{"formula": "TaInSe2", "sg": "P-6m2", "case": "Ga substituting for In, 25% Ga", "xc": "PBEsol", "DOS near E_F (about ±0.4 eV) [states/eV per atom]": 0.400}
{"formula": "VPd3Ni2Ge3", "sg": "Amm2", "xc": "PBEsol", "DOS near E_F (about ±0.4 eV) [states/eV per atom]": 0.693, "spin polarisation in the vicinity of the Fermi level [%]": 0.77, "largest atomic spin magnetic moment [μB]": 1.074}